Computed values

Formula & Space group & Theory & Result \\
\hline
SnSbBS$_{4}$ & P2$_{1}$, No. 4 & r²SCAN+rVV10 & incompressibility 21 GPa \\
Ca$_{2}$Pt$_{4}$Ga$_{3}$Si & P$\bar{4}$m2, No. 115 & r2SCAN & color coordinate L* 84; a* (CIELAB colour) -1; CIE b* 7; C* (CIELAB color) 7 \\